Calculations on dipotassium tetrafluoroberyllate (Pnma) with r2SCAN meta-GGA yield a highest phonon frequency ω_max of 907 1/cm, an ωLO,max at Γ of 907 1/cm, a mean vibrational frequency of 297 1/cm, a Debye temp. (from avg. phonon frequency) of 569 K, a largest gap in the phonon spectrum of 237 1/cm and a phonon zero-point energy EZP of 55.2 meV/atom. With r2SCAN + SOC, we obtain for holes in C16H8Cl2Cu2N4O2 (P-1) (remark: The undoped crystal's own electrons and holes change the coefficient by 10 μV/K or more up to 10¹⁹ per cm³ at 300 K, up to 10²⁰ at 600 K and up to 10²¹ at 900 K, and the second set's often at heavier doping and lower temperature too. Those values hang on the gap, and on giving electrons and holes the same relaxation time. r2SCAN usually makes a gap too narrow. HSE06 gives these bands a gap of 0.80 eV; The holes are so heavy that they may hop rather than move in bands, which the calculation assumes) a peak thermoelectric power factor per relaxation time at 300 K of 5.0 ×10¹⁰ W/(m K² s), a peak thermoelectric power factor per relaxation time at 600 K of 8.5 ×10¹⁰ W/(m K² s) and a peak thermoelectric power factor per relaxation time at 900 K of 9.9 ×10¹⁰ W/(m K² s).